compound  symmetry  functional  remark  result
ZnIr$_3$Ti$_4$  Fmmm  r2SCAN  -  calculated bandgap 0.00 eV
GdYSe2F2  P4mm  r2SCAN  -  effective mass of holes in the a–b plane 0.42 m_e; c-axis hole effective mass 7.5 m_e
Cu$_2$Rh$_4$Y$_2$B  I4/mmm  r2SCAN  -  ρ × λ (worst axis) 33.3 ×10⁻¹⁶ Ω m²
Ti$_6$Si$_2$S  P$\bar{6}$2m  r2SCAN  -  bare plasma frequency ω$_{pl}$ 1.87 eV; root mean square (RMS) electron velocity on the Fermi surface 1.76 ×10⁵ m/s; bulk resistivity × electron mean free path 28.3 ×10⁻¹⁶ Ω m²; ω$_p$,min 1.75 eV; ω$_p$,max 2.10 eV; product of resistivity and electron mean free path along the most favourable axis 25.8 ×10⁻¹⁶ Ω m²
AlMn$_3$Ta$_2$  P6$_3$/mmc  r2SCAN  -  shear modulus G 122 GPa; Young's modulus of elasticity 282 GPa; Poisson's ratio ν 0.16; ρ$_{calc}$ 10.7 g/cm³; bulk modulus under hydrostatic loading 137 GPa; A$_U$ 0.02
InRh$_2$CoB  P4/mmm  r2SCAN  -  small-sphere absorption in water over the 400–700 nm range 17 μm²/μm³; small-sphere absorption in water over the 700–1350 nm range 3.6 μm²/μm³
GaMg$_3$  Pm$\bar{3}$m  r2SCAN  -  interband imaginary permittivity ε″ at 0.5 eV 52; interband imaginary permittivity ε″ at 0.75 eV 30; interband imaginary permittivity ε″ at 1 eV 38; interband imaginary permittivity ε″ at 1.25 eV 39; interband imaginary permittivity ε″ at 1.5 eV 39; interband imaginary permittivity ε″ at 2 eV 18
Sn$_3$AsSe$_2$  I4/mmm  r2SCAN+rVV10  -  perceptual lightness L* 86; CIE a* -2; CIELAB b* 2; CIELAB chroma C* 3
Ga$_2$La$_4$N  I4/mmm  r2SCAN  -  interband imaginary permittivity ε″ at 3 eV 9.6; interband imaginary permittivity ε″ at 5 eV 6.4
IrCaLi$_2$Cl$_8$  P$\bar{1}$  r2SCAN+rVV10  -  mean atomic volume 23.0 Å^3/atom
C9H7NO4Zn  C2/c  r2SCAN+rVV10  -  elastic tensor component C$_{46}$ 6.8 GPa
Cu$_2$ScLaSi$_2$  P$\bar{3}$m1  r2SCAN  -  nearest-neighbour bond length d(Cu–Si) 2.41 Å; nearest-neighbour bond length d(Sc–Cu) 2.76 Å; nearest-neighbour bond length d(La–Si) 3.19 Å
Hf$_3$PN$_6$  Cmc2$_1$  r2SCAN  -  interband imaginary permittivity ε″ at 0.5 eV 6.6; interband imaginary permittivity ε″ at 0.75 eV 3.3; interband imaginary permittivity ε″ at 1 eV 3.2; interband imaginary permittivity ε″ at 1.25 eV 3.0; interband imaginary permittivity ε″ at 1.5 eV 2.4; interband imaginary permittivity ε″ at 2 eV 1.4
Hg$_4$SrF$_{12}$  Im$\bar{3}$  r2SCAN  -  calculated band gap including spin-orbit coupling 0.00 eV
Ag$_2$Ba$_3$Si$_2$  C2/m  r2SCAN  -  silver electric field gradient (V$_{zz}$) 16.6 ×10²¹ V/m²; electric field gradient asymmetry η at the silver nucleus 0.55; silicon electric field gradient (V$_{zz}$) -1.56 ×10²¹ V/m²; electric field gradient asymmetry η at the silicon nucleus 0.95
HoLiNa$_2$Cl$_6$  R3  r2SCAN+rVV10 shifted to the HSE06 gap  4f levels left out  direct optical absorption onset E$_{onset}$ at 1 μm⁻¹ 6.96 eV; calculated absorption threshold measured from the band-gap energy 0.15 eV; direct optical absorption onset E$_{onset}$ at 10 μm⁻¹ 7.02 eV; direct absorption coefficient at 589 nm 0.00 per μm; η$_{max}$ of an ideal 0.5 μm thick solar cell (direct transitions only) 0.0 %